First-principles data

MoAl12 in Im-3, #204, tungsten substitutional on molybdenum, site fraction 1/4 | GGA-PBEsol | substitution energy E_sub 0.5 eV
MgCd2S2Te in P3m1, #156, iodine substitutional on sulfur (next to 1 Cd and 3 Mg), site fraction 1/18 | HSE06 (remark: doubtful: it includes the strain energy of another functional's geometry) | substitution energy E_sub 1.6 eV